Task: estimate the DFT-r2SCAN result for an As dopant on a Nb site (As_Nb) in WC-type NbN (P-6m2) (substitution level 1/18).
Answer: lattice constant a 2.952 Å, lattice constant c 2.889 Å, mean distance from the doped site to its 6 nearest neighbours 2.381 Å and change in volume per atom 0.383 %